transition-state theory on optB88-vdW//r2SCAN+rVV10 gives the reaction Zr(NMe2)4 → ZrC8H24N4(H)* (in which the surface's O-H bond parts, with what it took from the surface in brackets; Zr(NMe2)4 = tetrakis(dimethylamido)zirconium) on amorphous HfO2 with 6.7 OH per 100 Å² of surface (1.19 nm² periodic slab, gas held at 10 Pa) (remark: r2SCAN+rVV10 missed its lab check on sticking probabilities; from a constrained structure, not a true saddle; one patch of a glass that a learned potential made; the product can fall back, so it assumes a further step that takes 1 s; with estimated vibrations) a base-10 logarithm of the per-site net rate in s⁻¹ at 150 °C, assuming no competing reactions of 4.2, a base-10 logarithm of the per-site net rate in s⁻¹ at 250 °C, assuming no competing reactions of 4.1, a base-10 logarithm of the per-site net rate in s⁻¹ at 350 °C, assuming no competing reactions of 1.3 and a base-10 logarithm of the per-site net rate in s⁻¹ at 450 °C, assuming no competing reactions of -1.7.
transition-state theory on rev-vdW-DF2//r2SCAN+rVV10 gives the reaction O-H* + RuO4 → O-RuO3(OH)* at a full inhibitor layer of octylphosphonic acid (bound by OctPO3H2 + OH* → PC8H18O3* + H2O; 4.1 per nm²), less one molecule per cell, on amorphous SiO2 with 4.1 OH per nm² (1.45 nm² cell, gas at 10 Pa) (remark: not checked against measurements; an unconfirmed saddle; one patch of a glass that a learned potential made; the product can fall back, so it assumes a further step that takes 1 s; the reference layer relaxed to a lower form; the slab has a lower form; with estimated vibrations) a base-10 logarithm of the per-site net rate in s⁻¹ at 150 °C, assuming no competing reactions of -23.2, a base-10 logarithm of the per-site net rate in s⁻¹ at 250 °C, assuming no competing reactions of -21.1 and a base-10 logarithm of the per-site net rate in s⁻¹ at 350 °C, assuming no competing reactions of -19.6.
transition-state theory on rev-vdW-DF2//r2SCAN+rVV10 predicts that the reaction Si-H* + Hf(NMe2)4 → Si-NMe2* + HfH(NMe2)3 (Hf(NMe2)4 = tetrakis(dimethylamido)hafnium) at a full inhibitor layer of butylphosphonic acid (bound by BuPO3H2 + H* → PC4H10O3* + H2; 5.1 per nm²), less one molecule per cell, on Si(100) (2×1) reconstructed surface with every dimer atom capped by one H (1.18 nm² periodic slab, gas held at 10 Pa) (remark: not checked against measurements; a structure isn't fully relaxed; a surface atom is drawn up, over an unknown barrier; from a constrained structure, not a true saddle; other bonds change too; the final products' energy is unknown; with estimated vibrations) has a base-10 logarithm of the per-site net rate in s⁻¹ at 150 °C, assuming no competing reactions of -49.2, a base-10 logarithm of the per-site net rate in s⁻¹ at 250 °C, assuming no competing reactions of -40.9 and a base-10 logarithm of the per-site net rate in s⁻¹ at 350 °C, assuming no competing reactions of -35.3.
transition-state theory on rev-vdW-DF2//r2SCAN+rVV10 predicts that the reaction [C4H11OSi]* + Hf(NMe2)4 → NMe2* + [C4H11OSi]Hf(NMe2)3* (Hf(NMe2)4 = tetrakis(dimethylamido)hafnium) at a full inhibitor layer of methoxytrimethylsilane (bound by SiMe3(OMe) → SiC4H11O* + ½ H2; 2.7 per nm²) on clean (110) facet of W (1.48 nm² periodic slab, gas held at 10 Pa) (remark: not checked against measurements; an unconfirmed saddle; the product can fall back, so it assumes a further step that takes 1 s; with estimated vibrations) has a base-10 logarithm of the per-site net rate in s⁻¹ at 150 °C, assuming no competing reactions of -29.6, a base-10 logarithm of the per-site net rate in s⁻¹ at 250 °C, assuming no competing reactions of -27.7 and a base-10 logarithm of the per-site net rate in s⁻¹ at 350 °C, assuming no competing reactions of -26.4.
transition-state theory on optB88-vdW//r2SCAN+rVV10 predicts that the reaction Hf(MeCp)2Me(OMe) → Hf(MeCp)2(OMe)* + Me* (Hf(MeCp)2Me(OMe) = methoxo(methyl)bis(methylcyclopentadienyl)hafnium) on clean (111) facet of Cu (1.48 nm² periodic slab, gas held at 10 Pa) (remark: r2SCAN+rVV10 missed its lab check on sticking probabilities; from a constrained structure, not a true saddle; the product can fall back, so it assumes a further step that takes 1 s; with estimated vibrations) has a base-10 logarithm of the per-site net rate in s⁻¹ at 150 °C, assuming no competing reactions of -6.5, a base-10 logarithm of the per-site net rate in s⁻¹ at 250 °C, assuming no competing reactions of -8.2, a base-10 logarithm of the per-site net rate in s⁻¹ at 350 °C, assuming no competing reactions of -9.3 and a base-10 logarithm of the per-site net rate in s⁻¹ at 450 °C, assuming no competing reactions of -10.1.
transition-state theory on HSE06-D3(BJ)//r2SCAN+rVV10 predicts that the reaction C4H10O3P* + H2O → BuPO3H2 + OH* at a full inhibitor layer of butylphosphonic acid (bound by BuPO3H2 + OH* → PC4H10O3* + H2O; 3.4 per nm²) on amorphous TiO2 with 4.1 OH per nm² (1.46 nm² cell, gas at 10 Pa) (remark: r2SCAN+rVV10 missed its lab check on layers' densities and losses; an unconfirmed saddle; one patch of a glass that a learned potential made; the loss may only thin the layer; the products lie above the transition state; the saddle covers only an earlier part of the step; the saddle covers only part of the step; the top comes before the co-reactant splits; with estimated vibrations) has a base-10 logarithm of the per-site net rate in s⁻¹ at 150 °C, assuming no competing reactions of -13.3, a base-10 logarithm of the per-site net rate in s⁻¹ at 250 °C, assuming no competing reactions of -10.4, a base-10 logarithm of the per-site net rate in s⁻¹ at 350 °C, assuming no competing reactions of -8.4 and a base-10 logarithm of the per-site net rate in s⁻¹ at 450 °C, assuming no competing reactions of -7.0.
transition-state theory on r2SCAN+rVV10 gives the reaction N-H* + RuCp2 → N-Ru(C5H5)* + CpH (RuCp2 = bis(cyclopentadienyl)ruthenium) at a full inhibitor layer of acetylacetone (enol) (bound by Hacac + NH2* → C5H7O2* + NH3; 3.4 per nm²), less one molecule per cell, on a-Si3N4 with 4.3 NH2/nm² and 4.3 NH/nm² (1.16 nm² periodic slab, gas held at 10 Pa) (remark: not checked against measurements; its edge-sharing tetrahedra may be unusually reactive; one patch of a glass that a learned potential made; the slab has a lower form; with estimated vibrations) a base-10 logarithm of the per-site net rate in s⁻¹ at 150 °C, assuming no competing reactions of -35.2, a base-10 logarithm of the per-site net rate in s⁻¹ at 250 °C, assuming no competing reactions of -28.6 and a base-10 logarithm of the per-site net rate in s⁻¹ at 350 °C, assuming no competing reactions of -24.1.
transition-state theory on optB88-vdW//r2SCAN+rVV10 predicts that the reaction HfCp2Me2 → Hf(C5H5)2Me* + Me* (HfCp2Me2 = bis(cyclopentadienyl)dimethylhafnium) on amorphous Ta2O5 with 4.7 OH per nm² (1.27 nm² cell, gas at 10 Pa) (remark: r2SCAN+rVV10 missed its lab check on sticking probabilities; one patch of a glass that a learned potential made; the product can fall back, so it assumes a further step that takes 1 s; the slab has a lower form; with estimated vibrations) has a base-10 logarithm of the per-site net rate in s⁻¹ at 150 °C, assuming no competing reactions of 2.4, a base-10 logarithm of the per-site net rate in s⁻¹ at 250 °C, assuming no competing reactions of 0.3, a base-10 logarithm of the per-site net rate in s⁻¹ at 350 °C, assuming no competing reactions of -2.2 and a base-10 logarithm of the per-site net rate in s⁻¹ at 450 °C, assuming no competing reactions of -4.0.
transition-state theory on optB88-vdW//r2SCAN+rVV10 gives the reaction O-H* + Hf(OtBu)4 → O-Hf(OtBu)3* + tBuOH (Hf(OtBu)4 = tetrakis(tert-butoxo)hafnium) on a-WO3 with 4.1 OH/nm² (W native oxide model) (1.46 nm² periodic slab, gas held at 10 Pa) (remark: r2SCAN+rVV10 missed its lab check on sticking probabilities; an upper limit; no saddle was found; one patch of a glass that a learned potential made) a base-10 logarithm of the per-site net rate in s⁻¹ at 150 °C, assuming no competing reactions of 4.1, a base-10 logarithm of the per-site net rate in s⁻¹ at 250 °C, assuming no competing reactions of 4.0, a base-10 logarithm of the per-site net rate in s⁻¹ at 350 °C, assuming no competing reactions of 4.0 and a base-10 logarithm of the per-site net rate in s⁻¹ at 450 °C, assuming no competing reactions of 4.0.
transition-state theory on optB88-vdW//r2SCAN+rVV10 predicts that the reaction [C2H5S]* + Ru(EtCp)2 → EtCp* + [C2H5S]Ru(EtCp) (Ru(EtCp)2 = bis(ethylcyclopentadienyl)ruthenium) at a full inhibitor layer of diethyl sulfide (bound by Et2S → C2H5S* + C2H5*; 2.5 per nm²) on clean (0001) facet of Ru (1.57 nm² periodic slab, gas held at 10 Pa) (remark: not checked against measurements; from a constrained structure, not a true saddle; with estimated vibrations) has a base-10 logarithm of the per-site net rate in s⁻¹ at 150 °C, assuming no competing reactions of -21.9, a base-10 logarithm of the per-site net rate in s⁻¹ at 250 °C, assuming no competing reactions of -19.0 and a base-10 logarithm of the per-site net rate in s⁻¹ at 350 °C, assuming no competing reactions of -15.4.
transition-state theory on r2SCAN+rVV10 predicts that the reaction BuSH → SBu* + H* (by S-H scission, opening one of the surface's Si-N bonds; BuSH = butanethiol) on amorphous Si2N2O slab bearing NH2 (1.7 nm⁻²), OH (3.4 nm⁻²) and NH (3.4 nm⁻²) (1.18 nm² periodic slab, gas held at 10 Pa) (remark: this method missed its lab check on sticking probabilities; its edge-sharing tetrahedra may be unusually reactive; one patch of a glass that a learned potential made; the product can fall back, so it assumes a further step that takes 1 s; the slab has a lower form; with estimated vibrations) has a base-10 logarithm of the per-site net rate in s⁻¹ at 150 °C, assuming no competing reactions of -11.8, a base-10 logarithm of the per-site net rate in s⁻¹ at 250 °C, assuming no competing reactions of -9.8, a base-10 logarithm of the per-site net rate in s⁻¹ at 350 °C, assuming no competing reactions of -8.8 and a base-10 logarithm of the per-site net rate in s⁻¹ at 450 °C, assuming no competing reactions of -9.3.
transition-state theory on r2SCAN+rVV10 gives the reaction C6H6 → C6H5* + H* (by C-H scission, with the H going to the surface's N) on bare TiN(100) (1.16 nm² cell, gas at 10 Pa) (remark: this method missed its lab check on sticking probabilities; its electronic state is in doubt; the product can fall back, so it assumes a further step that takes 1 s; with estimated vibrations) a base-10 logarithm of the per-site net rate in s⁻¹ at 150 °C, assuming no competing reactions of -17.7, a base-10 logarithm of the per-site net rate in s⁻¹ at 250 °C, assuming no competing reactions of -16.5, a base-10 logarithm of the per-site net rate in s⁻¹ at 350 °C, assuming no competing reactions of -15.6 and a base-10 logarithm of the per-site net rate in s⁻¹ at 450 °C, assuming no competing reactions of -15.0.